Simulation summary

wurtzite zinc oxide (space group #186), point defect Mn_Zn, charge +1, spin 2, about Cs symmetry, nucleus: Zn with 4 O at 1.95 to 2.02 Å, 3.26 Å from the atom with the most spin, mean of 2 alike
functional: r²SCAN on HSE06 geometries
remark: the isotropic part lacks core polarization
isotropic hyperfine coupling constant of ⁶⁷Zn: 2.50 MHz
⁶⁷Zn anisotropic hyperfine constant b (A∥ = a + 2b): 0.21 MHz

InGaZnO4 (IGZO) (space group #10), point defect F_i, Ga and Zn ordered in rows, charge +2, spin 3/2, about Cs symmetry, nucleus: Zn with 5 O at 1.95 to 2.24 Å, 4.98 Å from the atom with the most spin, mean of 2 alike
functional: DD-PBE0 on HSE06 geometries
remark: the isotropic part lacks core polarization
isotropic hyperfine coupling constant of ⁶⁷Zn: -8.57 MHz
⁶⁷Zn anisotropic hyperfine constant b (A∥ = a + 2b): 0.52 MHz